{"formula": "AlScCu2O4", "sg": "C2/m, #12", "xc": "SevenNet-l3i5 (machine-learned potential)", "volume [Å³ per atom]": 12}